First-principles data

## 0.25 ML O(fcc)/Ir(111)-(2×2), surface Ir atom (bonded to H and 9 Ir; 1.2 Å below the adsorbate-free surface's top heavy atom) beside reacted HCl (split into Cl (on Ir) and H (on Ir)), adsorbed at a surface density of 0.98 × 10¹⁴ per cm²
r2SCAN on r2SCAN+rVV10 geometries results
remark: other products may be lower
ground-state Bader charge of Ir: -0.01 e
atoms-in-molecules (AIM) charge on Ir with the core vacancy present and its charge counted: -0.21 e